Computed values

Q: What does spin-polarised G0W0@HSE06 give for rhombohedral BiFeO$_{3}$?
A: The margin from the conduction edge up to the lowest empty d level by G0W0 from HSE06 is 0.00 eV.

Q: What does spin-polarised G0W0@HSE06 give for CuV2O6 (P-1)?
A: The margin from the conduction edge up to the lowest empty d level by G0W0 from HSE06 is 0.00 eV.